{"compound": "In2S5", "space_group": "No. 9", "method": "r2SCAN+rVV10", "mean on-site interatomic force constant (IFC) for In [N/m]": 141, "mean on-site interatomic force constant (IFC) for S [N/m]": 136}